Computed values

Within r²SCAN, an In atom (bonded to 5 O; 3.58 Å from the defect) at interstitial H (charge +1; as a hydroxyl; nearest metals Zn at 2.4 Å, In at 2.6 Å, In at 2.7 Å, In at 3.0 Å and In at 3.1 Å) in a-In-Zn-O (cation ratio In:Zn = 5:1) (remark: such values missed their lab check, which had only other elements; a learned potential made the glass; the sign means little, as η is near 1) is found to have a quadrupole coupling constant C_Q of ¹¹⁵In of 183 MHz and an EFG asymmetry parameter η of 0.94.

An In atom (bonded to 6 O; 3.73 Å from the defect) at an O vacancy holding two H (charge 0; as two H on metals; the missing O was bonded to 1 In and 2 Ga; nearest metals Ga at 2.0 Å, Ga at 2.2 Å, In at 2.7 Å, In at 3.4 Å and In at 3.6 Å) in amorphous In-Ga-Zn oxide (In:Ga:Zn = 3:1:1) was studied in HSE06 on r²SCAN geometries (remark: such values missed their lab check, which had only other elements; a learned potential made the glass), where its quadrupole coupling constant C_Q of ¹¹⁵In equals -228 MHz.

Within r²SCAN, an In atom (bonded to 6 O; 3.39 Å from the defect) at an O vacancy with one H 3.5 Å away (charge -1; as H on metal; the missing O was bonded to 1 In and 2 Ga; the metals nearest to the vacant site are In at 1.5 Å, Ga at 1.7 Å, In at 2.6 Å, Ga at 2.9 Å and Ga at 3.2 Å) in amorphous oxide with a metal composition of In:Ga:Zn = 1:2:1 (remark: such values missed their lab check, which had only other elements; a learned potential made the glass; metals trap two of the electrons, and in HSE06 such forms are almost never as stable as charge +1) is found to have a quadrupole coupling constant C_Q of ¹¹⁵In of 238 MHz and an EFG asymmetry parameter η of 0.68.

Within HSE06 on r²SCAN geometries, an In atom (bonded to 6 O; 2.88 Å from the defect) at interstitial H (charge +1; as a hydroxyl; nearest metals Ga at 2.3 Å, In at 2.4 Å, In at 2.6 Å, Ga at 2.7 Å and In at 2.9 Å) in a-In-Ga-O (cation ratio In:Ga = 1:2) (remark: such values missed their lab check, which had only other elements; a learned potential made the glass) is found to have a quadrupole coupling constant C_Q of ¹¹⁵In of -110 MHz.